Simulation summary

crystal & space group & system & theory & formation energy [eV] \\
\hline
Y$_{5}$Hf$_{3}$N$_{8}$ & #166 & neutral N vacancy defect, nitrogen-rich environment & r²SCAN & 4.39 \\
Zn$_{2}$Ge$_{3}$O$_{8}$ & #212 & neutral O vacancy defect, oxygen-rich environment & r²SCAN & 4.27 \\
LaHf3N5 & Cmcm & neutral N vacancy, N-rich & r²SCAN & 1.11 \\
Ag$_{2}$TeS$_{3}$ & #9 & neutral Ag vacancy defect, silver-rich environment & r2SCAN+rVV10 & 0.95 \\
pyrophanite (manganese titanate) & #148 & neutral O vacancy defect, oxygen-rich environment & r2SCAN+U & 6.02 \\
Li$_{4}$Cu$_{3}$Mn$_{3}$Sn$_{2}$O$_{16}$ & #8 & neutral O vacancy defect, oxygen-rich environment & r²SCAN & 1.63 \\
Cu3TaTe4 & P-43m & neutral Te vacancy, Te-rich & HSE & 3.76 \\
double perovskite barium manganese tungstate & #225 & neutral O vacancy defect, oxygen-rich environment & r2SCAN+U & 5.83 \\